We ran AM05 on La6IrCo (R-3) and found that its density of states within about 0.4 eV of the Fermi level is 1.171 states/eV per atom. We ran LDA on tetragonal MnCrPt6 (P4/mmm, #123) and found that its density of states within about 0.4 eV of the Fermi level is 1.002 states/eV per atom, its spin polarisation near the Fermi level is 53.40 %, its largest spin moment on one atom is 3.636 μB, its orbital moment of the most magnetic element is 0.054 μB and its energy of mixing from MnPt3 and CrPt3 in the Pm-3m structure is 4.871 meV/atom.